Computed values

[hybrid DFT (HSE06)] CdMgO₆Zn₄ (P3m1, #156): calculated minimum direct band gap = 1.779 eV, direction-averaged hole mass m_h (harmonic mean) = 1.029 m_0
[DFT (PBEsol)] AlSbSn (P-3m1, #164): direction-averaged hole mass m_h (harmonic mean) = 0.069 m_0
[HSE06+D3] C₄H₅IN₂O (P-1, #2), ε_biax = -3% in the (010) plane: distance from O to its farthest first-shell neighbor = 1.397 angstrom, strain perpendicular to the (010) plane = 2.063 %
[GW (G0W0@HSE06)] O₆Pd₂SeTe (Cm, #8), +2% [010] uniaxial strain, lateral dimensions fixed: calculated energy band gap = 3.07 eV
[DFT (PBEsol)] ordered Si₀.₁₂₅Ge₀.₈₇₅N₂ (R-3, #148): volume = 8.4 A^3/atom
[PET-OMat-S (machine-learned potential)] C₄H₁₄Br₂CoN₂O₆ (P2₁/c, #14), lattice parameters set to C₄H₁₄Cl₂CoN₂O₆ values: lowest zone-centre optic mode frequency (negative when imaginary) = 30.72 cm-1
[EAM (force field)] Fe7Co2 (P-3m1): C44 = 65.51 GPa, ν (Hill average) = 0.315, aggregate compressional wave velocity V_P = 5.893 km/s, polycrystalline shear wave velocity = 3.064 km/s, Debye temperature derived from elastic moduli = 451.4 K
[B1WC] KO (Cmce, #64), -0.75% axial strain in the [100] direction: calculated energy band gap = 3.88 eV
[MACE-MPA-0 (machine-learned potential)] CsNaO₄Os (I-4, #82): bulk elastic modulus = 17 GPa
[PET-OMat-S (machine-learned potential)] Ti3VO8 (C222), -0.75% biaxial strain in the (100) plane: volume = 11.6 A^3/atom
[r2SCAN+rVV10] CoPt₂W (Cmcm, #63) (remark: doubtful): volume = 14.1 A^3/atom
[DFT (PBEsol)] CeCu₂LaSn₂ (P-6m2, #187): spin polarization near the Fermi level = 38.84 %, maximum local spin moment = 0.492 Bohr magnetons
[DFT (LDA)] ordered Cd₀.₇₅Mg₀.₂₅S₀.₅Se₀.₅ (Cmmm, #65), +1% axial strain in the [010] direction: volume = 20.2 A^3/atom
[PET-OMat-S (machine-learned potential)] CoCrIr₂ (Pmmn, #59): bulk elastic modulus = 281 GPa
[DFT (PBEsol)] Cr₄Mn₃Ru (Pmmm, #47): volume = 11.2 A^3/atom
[DFT (LDA)] CsO₄Rb₂Re (P-42₁m, #113): ΔH_f = -1.88 eV atom⁻¹
[HSE06+D3] Al₄CCl₆O (R3m, #160), at 2 GPa: calculated energy band gap = 3.27 eV
[r2SCAN+D3(BJ)-ATM] S₈Ta₂TiV (P2/m, #10): ΔH_f = -1.33 eV atom⁻¹
[DFT (r2SCAN)] CdGa₂Ni₆ (C2/m, #12): N(E) within ~0.2 eV of E_F = 0.874 states/eV per atom
[DFT (PBEsol)] Fe2ZnSi (P4/mmm) (remark: without LO-TO splitting): highest-frequency Γ mode without LO–TO splitting = 362 cm-1
[vdW-DF-C09] AlPt₈ (I4/mmm, #139), -1% axial strain in the [001] direction: N(E) within ~0.2 eV of E_F = 0.914 states/eV per atom, energy difference ΔE with respect to the unstrained lattice = 0.667 meV per atom, uniaxial stress σ (positive in tension) = -1.470 GPa
[DFT (PBEsol)] Ca₃MgMo₄O₁₆ (C2, #5) (remark: doubtful): electron band mass = 8.10 m_0
[PET-OMAD-S (machine-learned potential)] ordered InP₀.₂As₀.₆Sb₀.₂ (Imm2, #44): Debye temperature derived from elastic moduli = 226.8 K
[DFT (PBEsol)] As₂Mg₆Mn (P-62m, #189): ΔH_f = -0.14 eV atom⁻¹